Calculated properties

antiperovskite Cr₃NAs(100) surface, slab thickness = 10.5 Å; PBEsol (remark: doubtful: the cells may be in different spin or electronic states, so their differences needn't come from the stated change); electron work function 3.63 eV
trigonal Sr₂NiF₆ (#164); HSE06; net magnetization 0.22 μB per atom
tetragonal Rb₂NbO₃F(100) surface (#107), slab thickness = 10.0 Å; HSE06; E_vac − E_CBM 2.54 eV
tetragonal strontium thioaluminate (#97); r²SCAN; formation energy per atom -1.69 eV per atom
trigonal Zr₂TiCN₂ (#156), hafnium dopant on a zirconium site (Hf_Zr) (next to 3 C and 3 N), 1 of 8 replaced; vdW-DF-cx (remark: doubtful: it includes the strain energy of another functional's geometry); energy of substitution -0.06 eV
tetragonal Nb₈V (#139); PBEsol; elastic modulus C33 268.7 GPa; elastic modulus C44 16.57 GPa; isotropic Poisson ratio (VRH) 0.422
triclinic CuInBrI₃ (#1), aluminum dopant on an indium site (Al_In), 1 of 5 replaced; r²SCAN; energy of substitution -0.75 eV
tistarite (titanium sesquioxide), carbon dopant on an oxygen site (C_O), 1 of 24 replaced; r²SCAN (remark: doubtful: the average over energy may be far from the value at the Fermi level itself, and can even change the other way); DOS near E_F (about ±0.4 eV) 0.403 states/eV per atom
SrCaAg2As2 (P-3m1), (11-20) surface, 4.5 Å film; HSE06; calculated band gap 0.82 eV
CoNiCu2 (P3m1); r²SCAN (remark: doubtful: it includes the strain energy of another functional's geometry); formation energy per atom 0.03 eV per atom
tetragonal lanthanum niobate (#88); SevenNet-l3i5 (machine-learned potential) (remark: doubtful: the cell is unstable against strain in DFT); elastic modulus C44 32.23 GPa; isotropic Poisson ratio (VRH) 0.410; longitudinal wave velocity of the polycrystalline aggregate 4.853 km/s; v_t (polycrystal) 1.896 km/s; θ_D^el 262.3 K
orthorhombic Co₃Pt₅ (#65), neutral vacancy on the platinum sublattice (V_Pt) (site 3 of 3), supercell size: 32 atoms; OFR2; DOS near E_F (about ±0.4 eV) 1.065 states/eV per atom; degree of spin polarisation around E_F -43.01 %; total magnetization of the cell 29.98 Bohr magnetons; maximum site-projected spin moment 2.067 Bohr magnetons
MoPt3Ni3 (P63/m), (0001) surface, 4.3 Å film; HSE06 (remark: doubtful: it includes the strain energy of another functional's geometry); surface energy γ 1.87 J m⁻²
hexagonal Ga2S3 (P61); PBEsol+D3(BJ) (remark: doubtful: it includes the strain energy of another functional's geometry); formation energy per atom -0.81 eV per atom; vs expt.: Ga2S3 (Cc): formation enthalpy = -122.8 kcal/mol (298 K)
tetragonal HgP₂(001) surface (#96), slab thickness = 4.9 Å; LDA; calculated band gap 1.37 eV
monoclinic FeNiSe₄ (#12), 2D sheet, 1 monolayer; rVV10; electron work function 5.27 eV
β-calcium nitride; PBEsol+D3(BJ); calculated minimum direct band gap 0.996 eV; vs expt.: Ca3N2 (α, anti-bixbyite, Ia-3): band gap = 1.55 eV
tetragonal silver tetrabromomercurate(101) surface (#121), slab thickness = 5.4 Å; r²SCAN; calculated band gap 2.49 eV
Sc3PdGe3 (C2/m); HSE06; calculated band gap 0.00 eV
monoclinic Ti₆SiC₂N₂ (#12); PBEsol; DOS near E_F (about ±0.4 eV) 0.385 states/eV per atom
tetragonal Ni₉Sn₂Sb (#139), neutral vacancy on the nickel sublattice (V_Ni) (site 3 of 4), supercell size: 48 atoms; r²SCAN; DOS near E_F (about ±0.4 eV) 0.822 states/eV per atom
trigonal CaMg₂PBi (#156); PBEsol; formation energy per atom -0.71 eV per atom
orthorhombic Mg₅Rh₂Pt (#55), neutral vacancy on the magnesium sublattice (V_Mg) (13-fold site), supercell size: 32 atoms; LDA; DOS near E_F (about ±0.4 eV) 0.375 states/eV per atom
Ba2GaSnAs (P21/m); r²SCAN; atomic volume 36.1 Å³ per atom
trigonal CuMo₇N₈ (#156), close dopant pair; HSE06 (remark: doubtful: it includes the strain energy of another functional's geometry); pair interaction energy E_int (negative values indicate attraction) -0.505 eV
trigonal Ti₆AlAs₂ (#157), neutral vacancy on the arsenic sublattice (V_As), supercell size: 27 atoms; r²SCAN; DOS near E_F (about ±0.4 eV) 0.772 states/eV per atom
orthorhombic Sc₃ZnN (#63); MACE-MPA-0 (machine-learned potential) (remark: without LO-TO splitting); ω_max(Γ) 393 cm⁻¹
barite (barium sulfate), neutral vacancy on the sulfur sublattice (V_S), supercell size: 48 atoms; PBEsol; calculated largest gap near E_F 3.142 eV; calculated occupied-unoccupied gap 1.723 eV
rhombohedral MgNi₄O₈ (#166), neutral oxygen interstitial (Oᵢ), supercell size: 26 atoms; PBEsol; calculated occupied-unoccupied gap 0.000 eV
Rh3Zn2Al (Cmmm), (010) surface, 12.6 Å film; r²SCAN; average distance from each atom to its closest neighbor 2.556 angstrom; geometric slab thickness excluding atomic radii 10.66 angstrom; minimum distance between any two atoms 2.544 angstrom
cubic Laves phase NbCr₂, silver dopant on a niobium site (Ag_Nb), 1 of 8 replaced; MACE-MPA-0 (machine-learned potential); energy of substitution 1.67 eV
orthorhombic SnSi₃C(010) surface (#44), slab thickness = 3.8 Å; r2SCAN+SOC; DOS near E_F (about ±0.2 eV) 0.197 states/eV per atom